LT-LCO | r2SCAN+U | quadrupole coupling of ⁷Li: 0.040 MHz
Li6NBr3 (Fm-3m) | r2SCAN+rVV10 | quadrupole coupling of ⁷Li: 0.437 MHz